First-principles data

When Sb migration by the interstitial mechanism in zinc-blende GaAs [F-43m] (path: the lowest for long-range travel, charge +1) is calculated with GGA-PBEsol, the activation energy for migration is 0.68 eV.
When O interstitial near the amorphous HfO₂/amorphous In₂O₃ interface (6.8 Å into the amorphous In2O3 from interface 1, bonded to 1 In + 2 O at charge +2, bonded to 4 In at charge -2) is calculated with HSE (remark: one site in one model; the defect moves or rebonds away from this site; its depth differs with its charge; this method missed its lab check), the U_eff = E(q+1) + E(q−1) − 2E(q) at q = +1 is -0.72 eV.
We ran HSE06 on r2SCAN+rVV10 geometries on La-doped m-HfO₂ (P21/c), 12.5 cat% La, with 3.12% compensating O vacancies (clamped to the polar phase's (001) plane at +2% biaxial strain, in its own lowest orientation, one quasi-random Hf28La4O62 cell) (remark: not checked against measurements; the polar phase is strongly distorted) and found that its total energy difference with respect to the Pca2_1 ferroelectric film is -45.8 meV per formula unit.
When cadmium-doped SiGe (F-43m) with a dopant concentration of 3.7×10²⁰ atoms/cm³ (1.56% of the germanium replaced) (ordered alloy, periodic array of neutral dopants, at the undoped r2SCAN lattice, no spin-orbit coupling) is calculated with LAK on r2SCAN geometries (remark: not checked against measurements; its carriers are neither clearly free nor bound), the ΔEC on doping (host-core aligned) is 0.037 eV, the spectral weight PKm(k) of the conduction band edge state is 98 %, the CBM weight on Cd is 0.4 % and the spin splitting at the bottom of the conduction band (E_minority − E_majority) is 0.006 eV.
We ran r2SCAN on HSE06 geometries on vanadium (V, which isn't a vacancy) on Si's site in Si2N2O [Cmc21] (charge 0, spin 1/2, about C1 symmetry, nucleus: O with 1 Si at 1.62 Å and 1 V at 1.75 Å, 1.75 Å from the atom with the most spin) and found that its nuclear quadrupole coupling constant of ¹⁷O is -2.80 MHz and its Voronoi spin population of the atom is 0.006 electrons.
When a Si vacancy with added 4 H near the interface of amorphous SiO2 on amorphous InGaZnO4 (1.8 Å into the amorphous SiO2 from interface 1) is calculated with r²SCAN (remark: one site in one model; one charge is only metastable; includes a wider rearrangement of the stack; the same calculation in HSE06 missed its lab check), the (+2/+1) charge transition level above the VBM of amorphous InGaZnO₄ is -0.43 eV.
When an N vacancy near the interface of Si3N4 on GaN(1-100) (1.6 Å into the GaN from interface 2, at a site bonded to 4 Ga) is calculated with HSE (remark: one site in one model; a charge may be bound only by the small cell; this method missed its lab check), the U_eff = E(q+1) + E(q−1) − 2E(q) at q = -2 is 0.02 eV.
When F-substituted rutile GeO₂ (P42/mnm) ([F] = 2.2×10²¹ cm⁻³, 3.12% of O sites) (periodic array of neutral dopants, at the undoped r2SCAN lattice, no spin-orbit coupling) is calculated with r²SCAN (remark: the same calculation in HSE06 missed its lab check), the calculated electron-induced band gap change in the pristine host (jellium model, equal carrier density) is 0.002 eV, the blue shift of the absorption edge of the undoped host at the same electron concentration in jellium is 1.876 eV, the electron optical mass in the jellium-doped pure host at equal carrier density is 0.556 m_0 and the unscreened free-carrier plasma energy of the undoped crystal with as many electrons and a uniform neutralising background is 2.36 eV.
We ran r2SCAN+rVV10 on one Hf atom on free-standing monolayer 1T-TiS2 with one S vacancy in the upper face (at the transition state for passing through) and found that its deformation energy of the sheet is 4.99 eV.
We ran rev-vdW-DF2 on the reaction AlH2(N(CH3)2)* → AlH2* + N(CH3)2* on Al-terminated NiAl(100) (remark: this method puts whole depositions too far uphill) and found that its ΔE_rxn (species adsorbed separately) is 0.11 eV.
When Ge–Si bond cleavage in GeH₃-SiH₃ (a cluster model of SiGe) by aqueous F⁻ in the presence of NH₄⁺ (3 further explicit waters, etchant at 1 mol/L, its parts already together, direct path with no adduct) is calculated with B3LYP-D4/C-PCM (remark: this method missed its lab check; rough, as its top isn't a saddle; ωB97M-V's barriers for Ge and SiGe are far above those from measured etch rates), the ΔG(lower → upper point) at T = 25 °C using the barrier-determining pair from ωB97M-V is 180.7 kJ mol⁻¹.
We ran transition-state theory on r2SCAN+rVV10 on the reaction B-O-H* + TiCl4 → B-O-TiCl3* + HCl (next cycle's ligand exchange; following O-H* + BCl3 → O-BCl2* + HCl and then O-BCl2* + H2O → O-BCl(OH)* + HCl and then O-BCl(OH)* + H2O → O-B(OH)2* + HCl; the grafted B is bonded to one O of the surface) on (101)-oriented alpha-cristobalite SiO₂ with a silanol number of 4.9 OH/nm2 (all single silanols) (1.63 nm² cell) (remark: this method missed its lab check on barriers) and found that its decadic logarithm of the unimolecular rate constant (s⁻¹) for reaction of the adsorbed complex at 300 °C is 6.9 and its decadic logarithm of the unimolecular rate constant (s⁻¹) for reaction of the adsorbed complex at 400 °C is 7.8.
When a defect pair of substitutional Ca on the Y site and substitutional N on the O site in cubic yttria [Ia3̄] (charge +1, spin 1/2, on the Y site with 6 O at a mean 2.28 Å, about C1 symmetry, nucleus: Y with 6 O at 2.18 to 2.52 Å, 3.36 Å from the atom with the most spin) is calculated with DD-PBE0 on HSE06 geometries (remark: the isotropic part lacks core polarization), the isotropic part of the ⁸⁹Y hyperfine tensor is -5.44 MHz and the ⁸⁹Y uniaxial hyperfine constant (A∥ − a_iso)/2 is -0.87 MHz.
When the reaction IrCp(CO)2* → IrCp(CO)* + CO* on Ir(211) precovered with 1.6 (Cp) per nm² (1.82 nm² cell) is calculated with harmonic transition-state theory on r2SCAN+rVV10//rev-vdW-DF2 (remark: the same calculation in rev-vdW-DF2 missed its lab check on clean surfaces' barriers; may be too fast, as any rise to the separated fragments isn't counted), the log10(kf/s⁻¹) at 200 °C is 12.5, the log10(kf/s⁻¹) at 300 °C is 12.5, the log10(kf/s⁻¹) at 400 °C is 12.6 and the decadic logarithm of the reactive sticking coefficient at 300 °C in the absence of blocking by the layer is 0.0.
When cadmium impurity atoms dissolved in orthorhombic zirconium disilicide [Cmcm] (rich limits set by the pure elements or spontaneous vacancies, ignoring other compounds) is calculated with RPBE on r2SCAN geometries (remark: not checked against measurements), the equilibrium interstitial diffusion activation energy Q in the Zr-rich limit, measured from its lowest-energy site is 4.82 eV and the equilibrium interstitial diffusion activation energy Q in the Si-rich limit, measured from its lowest-energy site is 3.99 eV.
We ran GGA-PBEsol on Ti at the Σ9 (114)[1-10] symmetric tilt grain boundary in fcc Rh (0.82 solute atoms per nm²) (remark: the same calculation in r2SCAN missed its lab check) and found that its most negative segregation energy among the sites, from the most stable site in bulk Rh (negative = attractive) is -0.33 eV.
When trisilylamine adsorbed on fluorinated rutile SnO2(110), with 4.7 terminal F and 4.7 bridging F per nm² (coverage 0.78 per nm², intact) is calculated with r2SCAN+rVV10 (remark: not checked against measurements; the gap nearly closes, so it's sensitive to the cell and method; depends on the slab's thickness; at best metastable, as a reacted form is lower in r2SCAN+rVV10), the energy of adsorption, negative when adsorption is favorable is -0.62 eV.
We ran RPBE//rev-vdW-DF2 on Al(CH3) adsorbed on Al-terminated γ-TiAl(110) precovered with 15.3 Al per nm² (1.37 nm² cell) (remark: the same calculation in rev-vdW-DF2 missed its lab check on clean surfaces) and found that its formation energy w.r.t. Al(s) + CH₄(g) + H₂(g) is 0.05 eV and its change in adsorption energy relative to the clean surface (positive = weaker binding) is 0.09 eV.
When [Zr(C₄H₄O₄)(OH)₂(H₂O)₂](aq) (distorted octahedral, singlet, ligand bound by 2 carboxyl O; ligand, in any protonation state: succinate) is calculated with B3LYP-D4/C-PCM with no outer waters, the highest vibrational wavenumber in the harmonic approximation is 3845 cm^-1.
We ran GGA-PBEsol on wurtzite-type AlN with magnesium substituted on 16.7% and silicon on 16.7% of the cation sites ((0001) film at -1% biaxial strain, one quasi-random Al32Mg8Si8N48 cell, uniform polarization reversal through the layered hexagonal structure) (remark: the same calculation in r2SCAN+rVV10 missed its lab check; real films switch at far lower fields) and found that its Ec (intrinsic, max. path slope, forward) is 39.6 MV/cm and its intrinsic coercive field from the maximum slope of the switching path, backward is 39.9 MV/cm.
When substitutional Pd on the Si site in 4H-silicon carbide [P6₃mc] (4H polytype, charge +1, spin 1/2, on the hexagonal site of Si, about C3v symmetry, nucleus: Pd with 4 C at 2.02 to 2.09 Å, part of the defect, 2.09 Å from the atom with the most spin) is calculated with r2SCAN on HSE06 geometries, the Voronoi spin population of the atom is 0.261 electrons.
When an In atom (with a share of the trapped electrons; neighbours O at 2.14, 2.21, 2.25, 2.35 and 2.48 Å; nearest metal In at 2.84 Å; 2.5 Å from the defect) at interstitial H (charge -1; as a hydroxyl; nearest metals In at 2.5 Å, In at 2.5 Å, Zn at 2.5 Å, In at 2.6 Å and In at 2.7 Å) in amorphous In-Ga-Zn oxide (In:Ga:Zn = 5:1:3) is calculated with r²SCAN (remark: such values missed their lab check, which had only other elements; a learned potential made the glass; it may ionize in a larger cell; metals trap two of the electrons, and in HSE06 such forms are almost never as stable as charge +1; includes a lasting rearrangement of the glass), the ¹¹⁵In quadrupolar coupling constant C_Q is -137 MHz and the asymmetry parameter η of the electric field gradient tensor is 0.77.
When the reaction OH* + EtOH → OEt* + H2O (surface group's replacement) on hydroxylated bixbyite In₂O₃(111) with 3.4 bridging OH/nm² (1.78 nm² cell) is calculated with r2SCAN+rVV10 (remark: not checked against measurements; the barrier may be largely the molecule's release from another site), the energy barrier measured from the adsorbed state is 0.48 eV, the apparent barrier referenced to separated reactants is -0.82 eV, the barrier for the back reaction out of an intermediate is 0.25 eV and the ΔE‡_overall, largest rise from any state to a subsequent one, desorption step included is 1.14 eV.
We ran HSE on a defect pair of substitutional N on the O site and substitutional N on the O site in magnesia (charge +3, spin 1/2, about C2v symmetry, nucleus: N with 1 N at 1.19 Å and 6 Mg at 2.17 to 2.54 Å, part of the defect and with the most spin) and found that its PAW-sphere p spin population of the atom is 0.307 electrons.